Formula & Case & Method & Remark & Result \\
\hline
clean W(100) & one impact of a neutral 25 eV He atom, perpendicular impact on a slab at 0 K, lateral offsets of 1.18 Å from an uppermost W and 1.37 Å from W lying 1.5 Å below the top, depth positive below the highest host atom & r2SCAN molecular dynamics & one trajectory, not a mean & slab kinetic energy at 53.3 fs 2.30 eV; slab kinetic energy at 94 fs 1.86 eV; slab kinetic energy at 136 fs 1.53 eV \\
bare Pt(111) & one impact of a neutral 6.8 eV Xe atom, incident at 30° from the normal, on a line that passes 1.53 Å from Pt at the top and 1.72 Å from Pt at the top, slab at 0 K, depths below the host's highest atom, negative above it & r2SCAN molecular dynamics & one trajectory, not a mean & slab kinetic energy at 1.3 fs 0.00 eV; slab kinetic energy at 24 fs 0.00 eV; slab kinetic energy at 44.4 fs 0.00 eV; slab kinetic energy at 65.1 fs 0.01 eV; slab kinetic energy at 87.5 fs 0.21 eV; slab kinetic energy at 92.8 fs 0.44 eV \\
(0001) surface of graphite & one impact of a neutral 42 eV Ar atom, incident along the normal, aimed at a point 0.1 Å from the highest C atom, on a line that passes 0.10 Å from C at the top and 1.36 Å from C at the top, slab at 0 K, depths below the host's highest atom, negative above it & r2SCAN molecular dynamics & one trajectory, not a mean & slab kinetic energy at 59 fs 16.32 eV; slab kinetic energy at 74.6 fs 14.16 eV; slab kinetic energy at 84.2 fs 14.67 eV; slab kinetic energy at 94.1 fs 14.06 eV; slab kinetic energy at 136.2 fs 14.59 eV \\
F-terminated Si(100)-(2×1) (one F per dimer atom) & one impact of a neutral 35 eV Ar atom, incident along the normal, aimed at a point 0.1 Å from the highest Si atom, on a line that passes 0.59 Å from F 1.5 Å above the top and 0.10 Å from Si at the top, slab at 0 K, depths below the host's highest atom, negative above it & r2SCAN molecular dynamics & one trajectory, not a mean & slab kinetic energy at 258.1 fs 8.24 eV; slab kinetic energy at 341.6 fs 8.79 eV \\
fluorinated monoclinic HfO$_{2}$(-111) surface with 18.3 F atoms per nm² & one impact of a neutral 25 eV Ar atom, incident along the normal, aimed at a point 0.1 Å from the highest Hf atom, on a line that passes 0.54 Å from F 1.8 Å above the top and 0.10 Å from Hf at the top, slab at 0 K, depths below the host's highest atom, negative above it & r2SCAN molecular dynamics & one trajectory, not a mean & slab kinetic energy at 1.2 fs 0.00 eV; slab kinetic energy at 7.1 fs 0.00 eV; slab kinetic energy at 13.1 fs 0.07 eV; slab kinetic energy at 19.7 fs 3.31 eV; slab kinetic energy at 21.4 fs 5.48 eV; slab kinetic energy at 30.5 fs 14.81 eV \\
1L-MoS$_{2}$ & one impact of a neutral 25 eV Ar atom, incident along the normal, aimed at a point 0.1 Å from the highest Mo atom, on a line that passes 1.77 Å from S at the top and 1.80 Å from S at the top, slab at 0 K, depths below the host's highest atom, negative above it & r2SCAN molecular dynamics & one trajectory, not a mean & slab kinetic energy at 48.4 fs 8.81 eV; slab kinetic energy at 66.3 fs 7.20 eV; slab kinetic energy at 81.7 fs 4.96 eV; slab kinetic energy at 96.1 fs 4.64 eV; slab kinetic energy at 110 fs 7.22 eV; slab kinetic energy at 123.7 fs 10.24 eV \\
bare Mo(110) & one impact of a neutral 5 eV F atom, incident along the normal, aimed at a point 0.1 Å from the highest Mo atom, on a line that passes 0.10 Å from Mo at the top and 1.47 Å from Mo 2.1 Å below the top, slab at 0 K, depths below the host's highest atom, negative above it & r2SCAN molecular dynamics & the total energy wasn't well conserved; one trajectory, not a mean & slab kinetic energy at 75.1 fs 1.15 eV \\
NH$_{2}$- and NH-containing a-Si$_{3}$N$_{4}$ in a rearranged atomic configuration & one impact of a neutral 25 eV Ar atom, normal impact, in-plane distance from the aim point 1.12 Å for N (depth 4.2 Å) and 0.41 Å for Si (depth 5.2 Å), sample at 0 K, depths referenced to the topmost host atom, negative outward & r2SCAN molecular dynamics & the total energy wasn't well conserved; one trajectory, not a mean; a learned potential made the glass & slab kinetic energy at 37.5 fs 1.05 eV; slab kinetic energy at 41.9 fs 3.44 eV; slab kinetic energy at 71.9 fs 7.75 eV; slab kinetic energy at 127.4 fs 9.30 eV; slab kinetic energy at 184.4 fs 6.10 eV; slab kinetic energy at 233.9 fs 6.69 eV \\
rearranged form of amorphous SiO2 with F & one impact of a neutral 35 eV Ar atom, normal impact, in-plane distance from the aim point 0.56 Å for F (depth 1.4 Å) and 0.92 Å for Si (depth 2.3 Å), sample at 0 K, depths referenced to the topmost host atom, negative outward & r2SCAN molecular dynamics & the total energy wasn't well conserved; one trajectory, not a mean; a learned potential made the glass & slab kinetic energy at 1 fs 0.00 eV; slab kinetic energy at 6 fs 0.00 eV; slab kinetic energy at 11 fs 0.05 eV; slab kinetic energy at 16.5 fs 3.06 eV; slab kinetic energy at 17.8 fs 5.65 eV; slab kinetic energy at 24.5 fs 20.75 eV \\
clean Cu(111) & one impact of a neutral 75 eV Ar atom, normal incidence, aimed 0.1 Å from the topmost Cu atom, impact parameters 0.10 Å to top-layer Cu and 1.36 Å to Cu lying 2.1 Å below the top, slab temperature 0 K, depth measured from the topmost host atom (negative above it) & r2SCAN molecular dynamics & the pseudopotentials make the closest collision's repulsion too high; one trajectory, not a mean & slab kinetic energy at 124.7 fs 16.08 eV; slab kinetic energy at 166.4 fs 15.65 eV \\
bare Ru(0001) & one impact of a neutral 35 eV Ar atom, incident along the normal, aimed at a point 0.1 Å from the middle of the widest gap between the top atoms, on a line that passes 1.46 Å from Ru at the top and 1.58 Å from Ru at the top, slab at 0 K, depths below the host's highest atom, negative above it & r2SCAN molecular dynamics & one trajectory, not a mean & slab kinetic energy at 41 fs 17.11 eV; slab kinetic energy at 107.2 fs 8.79 eV; slab kinetic energy at 129.7 fs 8.73 eV; slab kinetic energy at 150.2 fs 10.92 eV; slab kinetic energy at 189.5 fs 6.58 eV; slab kinetic energy at 232.4 fs 3.91 eV \\
chlorine-terminated Si$_{0.5}$Ge$_{0.5}$ (100) in the 2×1 reconstruction with singly capped dimer atoms & one impact of a neutral 25 eV Ar atom, incident along the normal, aimed at a point 0.1 Å from the middle of the widest gap between the top atoms, on a line that passes 1.85 Å from Ge 1.2 Å below the top and 0.23 Å from Ge 2.5 Å below the top, slab at 0 K, depths below the host's highest atom, negative above it & r2SCAN molecular dynamics & one trajectory, not a mean & slab kinetic energy at 237.8 fs 3.56 eV; slab kinetic energy at 279.8 fs 4.76 eV; slab kinetic energy at 363.8 fs 3.83 eV \\